Calculated properties

Compound & Symmetry & Functional & Remark & E$_{form}$ [eV/atom] \\
\hline
Mo$_{3}$PtS$_{8}$ & P$\bar{6}$m2 & r2SCAN+rVV10 & doubtful: it includes the strain energy of another functional's geometry & -0.73 \\